DFT results

At the DLPNO-CCSD(T)/CBS//B3LYP-D4 plus ωB97M-V/SMD solvation level, HF-mediated Si–O bond scission in the SiO2 model cluster Si(OSiH3)F2-OSiH3 in water (1 further explicit water, etchant at 1 mol/L, associative path) (remark: this method missed its lab check) shows a G(reactant complex) − G(separated reactants) at 25 °C of 26.2 kJ/mol, a ΔG(INT1, adduct) at 25 °C relative to separated reactants of 57.7 kJ/mol, a relative free energy of the second transition structure (H transfer) at 25 °C, with the sum of the isolated reactants set to zero of 58.4 kJ/mol, a relative free energy at 25 °C of the adduct formed as the second intermediate, with the sum of the isolated reactants set to zero of 38.6 kJ/mol, a ΔG‡ for Si-O bond cleavage via TS3 measured from the separated reactants at 25 °C of 42.4 kJ/mol and a Gibbs energy ΔG of the post-reactive complex relative to the reactants at infinite separation (25 °C) of 31.7 kJ/mol. According to r²SCAN on HSE06 geometries, the V_B-H_i associate in h-BN (P6_3/mmc) (at the measured lattice, charge -1, spin 1/2, about C2v symmetry, nucleus: B with 3 N at 1.41 to 1.48 Å, 1.41 Å from the atom with the most spin, mean of 2 alike) has a ¹¹B quadrupolar coupling constant CQ of 3.48 MHz and a spin-up minus spin-down electron count in the atom's Voronoi cell of 0.011 electrons. According to scalar-relativistic LDA, a pair of neutral Tc and La atoms in vacuum (head-on approach along the lowest potential curve found, at the stated c.m. energy) (remark: not checked against measurements) has a r_min at 1000 eV of 0.711 angstrom and a r_min at 3000 eV of 0.515 angstrom. According to RPBE ΔSCF on r²SCAN+rVV10 geometries, a surface Ru atom (bonded to 9 Ru, and to N of the adsorbate; level with the adsorbate-free surface's top heavy atom; one of 3 alike) beside intact adsorbed benzotriazole on bare Ru(0001) slab (θ = 0.99 nm⁻²) (remark: its lab check passed, but had no case like this) has a Ru 3d5/2 core-level binding energy relative to EF (calibrated against one experimental peak) of 279.73 eV and a ΔEB(Ru 3d5/2) relative to the substrate line of -0.27 eV. At the transition-state theory on PBE0-D3(BJ) level, the gas-phase reaction SbEt3 + H2O → SbEt2(OH) + C2H6 (remark: not checked against measurements; the barrier from the reactants' complex may be much higher) shows a log10(k′/s⁻¹), with k′ the pseudo-first-order rate constant at 100 Pa co-reactant and 200 °C of -16.8, a log10(k′/s⁻¹), with k′ the pseudo-first-order rate constant at 100 Pa co-reactant and 300 °C of -13.3 and a log10(k′/s⁻¹), with k′ the pseudo-first-order rate constant at 100 Pa co-reactant and 400 °C of -10.9. At the HSE06-D3(BJ)//r²SCAN+rVV10 level, the reaction O-[C5H13O2Si]* + MoO2Cl2 → O-MoO2Cl* + [C5H13O2Si]Cl at a full inhibitor layer of trimethoxy(propyl)silane (bound by Si(nPr)(OMe)3 + H* → SiC5H13O2* + CH4O; 1.6 per nm²), less one molecule per cell, on amorphous Ta2O5 with 4.7 OH per nm² (1.27 nm² cell) (remark: not checked against measurements; one patch of a glass that a learned potential made; the slab has a lower form) shows a reaction energy with the products still adsorbed, referenced to the separated reactants of -0.31 eV. At the HSE06-D3(BJ)//r²SCAN+rVV10 level, the reaction Hf-N-H* + WF6 → Hf-N-WF5* + HF (next cycle's ligand exchange; following N-H* + HfCl4 → N-HfCl3* + HCl and then N-HfCl3* + NH3 → N-HfCl2(NH2)* + HCl and then N-HfCl2(NH2)* + NH3 → N-HfCl(NH2)2* + HCl and then N-HfCl(NH2)2* + NH3 → N-Hf(NH2)3* + HCl; the grafted Hf is bonded to one N and two NH2 of the surface) on β-Si3N4 (0001) surface with NH2 and NH densities of 6.0 and 6.0 nm⁻², respectively (lateral cell area of 1.50 nm²) (remark: r2SCAN+rVV10 missed its lab check on barriers; other bonds change too) shows a barrier height with respect to an intermediate of 0.94 eV, an energy of the transition state above the separated reactants of -1.53 eV and an activation energy of the reverse reaction starting from an intermediate of 0.96 eV. According to HSE06, substitutional defect Si_Ga in an unsupported GaSe sheet one monolayer thick has a lowest-energy charge state for a mid-gap Fermi level of 1 e, a highest accessible stable charge state q of 1 e and a lowest thermodynamically stable charge state of -1 e. At the r2SCAN level, off-center C on Ta's site in TaSi2 (P6222) (remark: not checked against measurements) shows a ΔEf relative to the most stable C site (Ta-rich limit set by E_f = 0 for a native defect) of 4.30 eV, a ΔEf relative to the most stable C site (Si-rich limit set by E_f = 0 for a native defect) of 0.00 eV and a formation energy above that of the most favorable C site, for chemical potentials at the middle of their allowed range of 1.19 eV. According to r²SCAN+rVV10, a substrate-free HfO2 film 5 cation layers thick, cut parallel to the (101) plane of the tetragonal P42/nmc crystal (Miller indices referred to a 3.6 × 3.6 × 5.2 Å cell, under +1.5% biaxial strain, clean surfaces) (remark: not checked against measurements; it may have no barrier to the lower form; only metastable; the k-mesh can miss a band edge) has an average ionization potential of the two surfaces of 7.14 eV, a mean electron affinity of the two faces of 2.50 eV and a calculated bandgap (counting any surface states) of 4.64 eV. According to B2GP-PLYP-D3(BJ)//ωB97X-D3(BJ), gas-phase CF3SF5 fragmenting into SF4CF3 and atomic fluorine (parent molecule: trifluoromethylsulfur pentafluoride) (remark: not checked against measurements) has a bond strength (BDE, 0 K) of 4.22 eV. At the r²SCAN+rVV10//rev-vdW-DF2 level, CCC* dissociation to C2* + C* on MnP-type RhSi(011) (Si termination, b < a < c setting) (remark: the same calculation in rev-vdW-DF2 missed its lab check) shows an ETS − EIS, with the adsorbed reactant as initial state of 2.40 eV. At the ωB97M-V//ωB97X-D3(BJ) level, Cl⁺ formation from BiCl⁺ by Bi loss in the gas phase (remark: not checked against measurements) shows a dissociation energy (T = 0 K) of 7.94 eV. According to r²SCAN-D4//ωB97X-D3(BJ), IrBr⁺ formation from gas-phase IrOBr (e⁻ + IrOBr → IrBr⁺ + O + 2e⁻) (remark: not checked against measurements) has a reaction threshold energy from thermochemistry at 0 K of 14.25 eV. According to HSE06 ΔSCF on r²SCAN+rVV10 geometries, an O atom (in C7H5CoO2; bonded to C; accepting an H bond from O) of reacted CoCp(CO)2 (inserted into a surface Si-O bond) on dried amorphous SiO2 surface with strained, exposed Si and a free OH density of 1.4 nm⁻² (θ = 0.69 nm⁻²) (remark: not checked against measurements; one small patch, and a learned potential made the glass; the surface is metastable, as it has a lower form; other products may be lower) has a core-level O 1s binding-energy shift (relative to O bonded to C in gaseous CoCp(CO)2) of 0.65 eV. At the r²SCAN+rVV10 on rescaled PBEsol geometries level, cleavage on the (100) plane of Fe (Im-3m) (cut between atomic planes 1.39 Å apart) (remark: not checked against measurements) shows a relaxed work of separation W_sep in the 1×1 surface cell (both surfaces combined) of 5.40 J/m2, an unrelaxed cleavage energy (total for both faces) of 5.42 J/m2 and a peak tensile stress in unrelaxed cleavage, approximated by the stress at PBEsol's peak-stress opening of 34.5 GPa.